Simulation summary

Crystal  Space group  Method  Mean density of states in a window of roughly ±0.4 eV centred on EF [states/eV per atom]
S3 Se1 Sn1 Ta1  P3m1  rVV10  0.337